At the r²SCAN+U+rVV10 level, MoSeCl3 (C2/c, #15) shows an elastic constant (C11) of 35.7 GPa, an elastic constant (C12) of 7.0 GPa, an elastic constant (C13) of 18.0 GPa, an elastic constant (C22) of 31.7 GPa, an elastic constant (C23) of 5.8 GPa and an elastic constant (C33) of 38.8 GPa.
According to DFT (r2SCAN), LiSr3As2H (Pnma) has an elastic constant (C44) of 32.2 GPa, an elastic constant (C55) of 34.2 GPa and an elastic constant (C66) of 33.8 GPa.
According to DFT (r2SCAN), beta-ZnCePO has an elastic constant (C11) of 186 GPa, an elastic constant (C12) of 66.7 GPa, an elastic constant (C13) of 49.5 GPa, an elastic constant (C33) of 168 GPa, an elastic constant (C44) of 48.7 GPa and an elastic constant (C14) of 3.5 GPa.
At the r²SCAN+rVV10 level, C10H10Br8N2Sn (P-1, #2) shows an elastic constant (C45) of 0.4 GPa, an elastic constant (C46) of -0.4 GPa and an elastic constant (C56) of -0.6 GPa.
At the DFT (r2SCAN) level, Pd2CaGeSi (P4/nmm, #129) shows an elastic constant (C11) of 151 GPa, an elastic constant (C12) of 67.2 GPa, an elastic constant (C13) of 99.0 GPa, an elastic constant (C33) of 149 GPa, an elastic constant (C44) of 39.8 GPa and an elastic constant (C66) of 29.1 GPa.
At the DFT (r2SCAN) level, Mn2Pt4Zn3 (C2/m) shows an elastic constant (C46) of 3.5 GPa.
At the DFT (r2SCAN) level, Sr6CdHf(BO3)6 (R-3) shows an elastic constant (C11) of 120 GPa, an elastic constant (C12) of 42.6 GPa, an elastic constant (C13) of 56.5 GPa, an elastic constant (C33) of 174 GPa, an elastic constant (C44) of 47.1 GPa and an elastic constant (C14) of -1.4 GPa.
At the DFT (r2SCAN) level, La2RuGa2Ge4 (lanthanum ruthenium gallium germanide) (I4/mmm, #139) shows an elastic constant (C11) of 155 GPa, an elastic constant (C12) of 56.5 GPa, an elastic constant (C13) of 64.7 GPa, an elastic constant (C33) of 169 GPa, an elastic constant (C44) of 46.8 GPa and an elastic constant (C66) of 35.4 GPa.
According to DFT (r2SCAN), intermetallic MnNi12Sn3 (P4/mmm, #123) has an elastic constant (C11) of 261 GPa, an elastic constant (C12) of 146 GPa, an elastic constant (C13) of 146 GPa, an elastic constant (C33) of 259 GPa, an elastic constant (C44) of 113 GPa and an elastic constant (C66) of 111 GPa.
According to DFT (r2SCAN), SrAu2S4O16 (C2/m, #12) has an elastic constant (C46) of 6.1 GPa.
At the r²SCAN+rVV10 level, Ba2CaAl2As4 (C2/m) shows an elastic constant (C46) of 2.9 GPa.
According to DFT (r2SCAN), ScZr3In (Cmcm) has an elastic constant (C11) of 107 GPa, an elastic constant (C12) of 75.4 GPa, an elastic constant (C13) of 71.0 GPa, an elastic constant (C22) of 112 GPa, an elastic constant (C23) of 64.6 GPa and an elastic constant (C33) of 116 GPa.
According to DFT (r2SCAN), Ba3SrMg2Si4O14 (Cm) has an elastic constant (C11) of 164 GPa, an elastic constant (C12) of 56.4 GPa, an elastic constant (C13) of 61.8 GPa, an elastic constant (C22) of 161 GPa, an elastic constant (C23) of 61.6 GPa and an elastic constant (C33) of 137 GPa.
According to r²SCAN+rVV10, CaPO3F·2H2O (P-1, #2) has an elastic constant (C11) of 96.1 GPa, an elastic constant (C12) of 26.3 GPa, an elastic constant (C13) of 49.8 GPa, an elastic constant (C22) of 74.3 GPa, an elastic constant (C23) of 23.3 GPa and an elastic constant (C33) of 74.3 GPa.
According to DFT (r2SCAN), Al2Ca5Si2N8 (Pbcn, #60) has an elastic constant (C44) of 85.5 GPa, an elastic constant (C55) of 64.8 GPa and an elastic constant (C66) of 86.3 GPa.
At the r²SCAN+U level, Mn2FeAlO6 (manganese iron aluminum oxide) (P1, #1) shows an elastic constant (C45) of -4.7 GPa, an elastic constant (C46) of -5.0 GPa and an elastic constant (C56) of 5.4 GPa.
According to DFT (r2SCAN), AuSrBaGe2Si (Fmmm, #69) has an elastic constant (C11) of 142 GPa, an elastic constant (C12) of 24.4 GPa, an elastic constant (C13) of 40.3 GPa, an elastic constant (C22) of 94.2 GPa, an elastic constant (C23) of 21.9 GPa and an elastic constant (C33) of 141 GPa.
At the r²SCAN+rVV10 level, TiSnO3 (P21/m) shows an elastic constant (C11) of 80.5 GPa, an elastic constant (C12) of 44.0 GPa, an elastic constant (C13) of 9.3 GPa, an elastic constant (C22) of 148 GPa, an elastic constant (C23) of 26.0 GPa and an elastic constant (C33) of 99.0 GPa.
According to DFT (r2SCAN), intermetallic Fe4Rh (I4/m, #87) has an elastic constant (C11) of 274 GPa, an elastic constant (C12) of 141 GPa, an elastic constant (C13) of 158 GPa, an elastic constant (C33) of 269 GPa, an elastic constant (C44) of 109 GPa and an elastic constant (C66) of 70.0 GPa.
According to DFT (r2SCAN), intermetallic LaCoCuAl5 (Imm2, #44) has an elastic constant (C11) of 183 GPa, an elastic constant (C12) of 66.3 GPa, an elastic constant (C13) of 41.8 GPa, an elastic constant (C22) of 184 GPa, an elastic constant (C23) of 72.1 GPa and an elastic constant (C33) of 158 GPa.
According to DFT (r2SCAN), Ca5InSi2 (I4/mcm) has an elastic constant (C11) of 76.1 GPa, an elastic constant (C12) of 25.7 GPa, an elastic constant (C13) of 22.3 GPa, an elastic constant (C33) of 55.8 GPa, an elastic constant (C44) of 24.1 GPa and an elastic constant (C66) of 40.8 GPa.
According to DFT (r2SCAN), intermetallic Fe2Ni3 (C2/m, #12) has an elastic constant (C11) of 316 GPa, an elastic constant (C12) of 167 GPa, an elastic constant (C13) of 127 GPa, an elastic constant (C22) of 240 GPa, an elastic constant (C23) of 190 GPa and an elastic constant (C33) of 274 GPa.
At the r²SCAN+rVV10 level, Hf3Te2 (hafnium telluride) (I4/mmm, #139) shows an elastic constant (C11) of 156 GPa, an elastic constant (C12) of 85.6 GPa, an elastic constant (C13) of 17.4 GPa, an elastic constant (C33) of 53.5 GPa, an elastic constant (C44) of 22.6 GPa and an elastic constant (C66) of 98.0 GPa.
According to DFT (r2SCAN), intermetallic LaNi3PdGa (P2/m, #10) has an elastic constant (C11) of 206 GPa, an elastic constant (C12) of 101 GPa, an elastic constant (C13) of 102 GPa, an elastic constant (C22) of 247 GPa, an elastic constant (C23) of 86.8 GPa and an elastic constant (C33) of 194 GPa.
According to DFT (r2SCAN), intermetallic ErCuSn (P63/mmc, #194) has an elastic constant (C11) of 178 GPa, an elastic constant (C12) of 73.8 GPa, an elastic constant (C13) of 52.8 GPa, an elastic constant (C33) of 93.0 GPa and an elastic constant (C44) of 58.4 GPa.
At the DFT (r2SCAN) level, intermetallic YPd5Ga (P4/mmm, #123) shows an elastic constant (C11) of 189 GPa, an elastic constant (C12) of 117 GPa, an elastic constant (C13) of 114 GPa, an elastic constant (C33) of 191 GPa, an elastic constant (C44) of 53.9 GPa and an elastic constant (C66) of 67.0 GPa.
According to DFT (r2SCAN), CoIr2Te6 (cobalt iridium telluride) (C2/m, #12) has an elastic constant (C44) of 42.7 GPa, an elastic constant (C55) of 64.6 GPa, an elastic constant (C66) of 43.9 GPa, an elastic constant (C15) of -19.6 GPa, an elastic constant (C25) of 10.1 GPa and an elastic constant (C35) of -12.8 GPa.
According to DFT (r2SCAN), intermetallic HoNiAl2 (Cmcm, #63) has an elastic constant (C44) of 70.5 GPa, an elastic constant (C55) of 108 GPa and an elastic constant (C66) of 58.9 GPa.
According to DFT (r2SCAN), SrIn6Ga2 (P4/mmm) has an elastic constant (C11) of 57.9 GPa, an elastic constant (C12) of 36.8 GPa, an elastic constant (C13) of 34.2 GPa, an elastic constant (C33) of 57.8 GPa, an elastic constant (C44) of 3.0 GPa and an elastic constant (C66) of 16.2 GPa.
According to DFT (r2SCAN), HfZrO4 (hafnium zirconium oxide) (P21, #4) has an elastic constant (C11) of 402 GPa, an elastic constant (C12) of 130 GPa, an elastic constant (C13) of 143 GPa, an elastic constant (C22) of 394 GPa, an elastic constant (C23) of 107 GPa and an elastic constant (C33) of 371 GPa.
According to DFT (r2SCAN), intermetallic ZnGa6Sn (P-1, #2) has an elastic constant (C45) of -1.5 GPa, an elastic constant (C46) of -3.7 GPa and an elastic constant (C56) of -3.8 GPa.
At the DFT (r2SCAN) level, AlInCu2Pd2Hf2 (P-4m2, #115) shows an elastic constant (C11) of 235 GPa, an elastic constant (C12) of 85.5 GPa, an elastic constant (C13) of 138 GPa, an elastic constant (C33) of 181 GPa, an elastic constant (C44) of 75.5 GPa and an elastic constant (C66) of 21.9 GPa.